Calculated properties

formula  system  theory  remark  result
CH3CH2I* → C2H5* + I* on EtCp-precovered Rh(111) (1.9 EtCp/nm²)  surface cell area 1.57 nm²  optB88-vdW//rev-vdW-DF2  the same calculation in rev-vdW-DF2 missed its lab check on clean surfaces' barriers; any barrier to entering the layer is left out  TS energy vs. gas-phase reactant -0.81 eV
reaction Ru(dmpd)2* → Ru(CH3C(CH)CHC(CH2)CH3)(dmpd)* + H* on Ru(0001) precovered with 0.6 dmpd per nm²  1.59 nm² cell, dmpd: 2,4-dimethylpentadienyl  optB88-vdW//rev-vdW-DF2  the same calculation in rev-vdW-DF2 missed its lab check on clean surfaces' barriers; any barrier to entering the layer is left out  TS energy vs. gas-phase reactant -1.01 eV
reaction MoO2(acac)2* → MoO2(acac)* + acac* on Mo(110) precovered with 14.3 Zn per nm²  1.75 nm² cell, acac: acetylacetonate  RPBE//rev-vdW-DF2  DFT didn't follow the whole path  TS energy vs. gas-phase reactant 1.36 eV
reaction Ir(MeCp)(chd)* → Ir(MeCp)* + chd* on Ir(111) precovered with 5.6 CO per nm²  1.61 nm² cell, chd: 1,3-cyclohexadiene  optB88-vdW//rev-vdW-DF2  the same calculation in rev-vdW-DF2 missed its lab check on clean surfaces' barriers; any barrier to entering the layer is left out; DFT didn't follow the whole path  TS energy vs. gas-phase reactant -0.44 eV
the reaction MoI4* → MoI3* + I* on Si-terminated tetragonal MoSi2(112) precovered with 6.5 CH3 per nm²  1.24 nm² cell  optB88-vdW//rev-vdW-DF2  the same calculation in rev-vdW-DF2 missed its lab check on clean surfaces' barriers; the layer has a lower arrangement that the search missed; the barrier may be far too high, as the path may not begin at the reactant's lowest pose; the surface itself rearranges; the layer rearranges into a higher form than its reference, and a lower one may exist; close to its periodic image, so may depend on the cell's size; may include a further rebuilding of the surface; getting through the layer probably has a higher barrier  TS energy vs. gas-phase reactant 0.38 eV
Br loss from TaBr5* to give TaBr4* and Br* on the Si-terminated (10-12) facet of TaSi2 already carrying 13.8 H adatoms per nm²  surface cell area 1.53 nm²  optB88-vdW//rev-vdW-DF2  the same calculation in rev-vdW-DF2 missed its lab check on clean surfaces' barriers; any barrier to entering the layer is left out  TS energy vs. gas-phase reactant -0.54 eV
I loss from SiH2I2* to give SiH2I* and I* on the Si-terminated (111) facet of CoSi2 already carrying 9.0 Cl adatoms per nm²  surface cell area 1.12 nm²  RPBE//rev-vdW-DF2  the surface itself rearranges; may include a further rebuilding of the surface; only an estimate, as no saddle converged; the top lies below the separated reactants or products  TS energy vs. gas-phase reactant 3.00 eV; difference in gas-referenced transition-state energy between the covered and clean surfaces (covered − clean) 2.20 eV
RuH(PF3)4–H bond-breaking step RuH2(PF3)4* → RuH(PF3)4* + H* on Al-terminated RuAl(100) with 2.5 CH3 nm⁻² preadsorbed  surface cell area 1.61 nm²  optB88-vdW//rev-vdW-DF2  the same calculation in rev-vdW-DF2 missed its lab check on clean surfaces' barriers; any barrier to entering the layer is left out; only an estimate, as no saddle converged; the top lies below the separated reactants or products  TS energy vs. gas-phase reactant -1.06 eV
the reaction SiH3Cl* → SiH3* + Cl* on Si-terminated C54-TiSi2(111) precovered with 4.4 CH3CH(CH3)O per nm²  1.36 nm² cell  optB88-vdW//rev-vdW-DF2  the same calculation in rev-vdW-DF2 missed its lab check on clean surfaces' barriers; the layer has a lower arrangement that the search missed; the saddle has no imaginary mode on a rigid slab; the surface itself rearranges; counts from the reactant's rearranged layer; the top may be too high, as its layer is in a higher form than the reactant's; the search may have missed a lower arrangement of the layer; further bonds break past the saddle  TS energy vs. gas-phase reactant 0.65 eV; difference in gas-referenced transition-state energy between the covered and clean surfaces (covered − clean) 0.63 eV
AlCl3(ad) → AlCl2(ad) + Cl(ad) on Al/Ni-terminated NiAl(110) precovered with CH2CHCH2 at 3.2 × 10¹⁴ cm⁻²  surface cell area 0.94 nm²  r2SCAN+rVV10//rev-vdW-DF2  the same calculation in rev-vdW-DF2 missed its lab check on clean surfaces' barriers; the surface itself rearranges; any barrier to entering the layer is left out  TS energy vs. gas-phase reactant -1.55 eV